1. ordered Mg₀.₇₅Zn₀.₂₅O (space group Pm-3m, cubic), +1% uniaxial strain along [110], other dimensions held: PBE+D3 energy relative to the unstrained cell 0.937 meV/atom, uniaxial stress, positive in tension 3.006 GPa